Calculated properties

B20 RuGe, antimony substitutional on germanium, under the most favorable growth conditions for the defect
functional: r2SCAN with HSE06 band edges
remark: further charges may be stable
defect formation energy at mid-gap: 0.90 eV

Ta₂MnZn₂O₈ (#15)
functional: r2SCAN+U
nearest-neighbour Ta–O distance: 1.83 angstrom
nearest-neighbour Zn–O distance: 1.95 angstrom
nearest-neighbour Mn–O distance: 2.16 angstrom

Lu₂BaO₄ (#227), (311)-oriented surface, top layer a half-occupied layer of Lu, then 2 O, from the bulk band edges
functional: DFT-HSE06
ionization potential: 4.94 eV

VₓLu₁₋ₓB₂ (x = 0.25) (#191), random solid solution
functional: DFT-r2SCAN
average volume per atom: 10.2 Å³ per atom

ZnSr₂O₃ (#62), neutral strontium vacancy, 4c site (0.22, 0.25, 0.95), under Sr-rich conditions
functional: DFT-r2SCAN
formation energy E_f: 8.36 eV

C₁₁H₁₀Cl₂CuIN₂S₂ (#2), (100)-oriented surface, top layer H (out of CH), then S (out of CS), C (out of CH), H (out of CH), H, C, S, C (out of CS), C, C (out of CH) and H, from the bulk band edges
functional: r2SCAN+rVV10
ionization potential: 3.92 eV

zirconium dioxide (ZrO₂) (#29), silicon substitutional on zirconium
functional: DD-RSH-CAM
remark: further charges may be stable
(1−/2−) level relative to the valence band maximum: 5.52 eV
(1−/2−) level's depth below the conduction band minimum: 0.93 eV

Ba₇FeB₆O₁₈ (#2), (001)-oriented surface, top layer BO, then BaO₂, from the bulk band edges
functional: DFT-r2SCAN
ionization potential: 5.58 eV